[PBEsol+U+V] NiHfF6 [R-3, #148], element: Ni: mean U by linear response = 8.15 eV, mean V to the ligands by linear response = 1.15 eV, d share of the valence-band top by PBEsol+U+V = 18 %
[r²SCAN] CaFeSn [P4/nmm, #129]: net magnetic moment = 0.0 μB/atom
[r²SCAN] HgZr5Se4 [R3m, #160]: net magnetic moment = 0.0 μB/atom
[DD-r2SCANH] KSiBO4 [I-4]: calculated band gap = 9.6 eV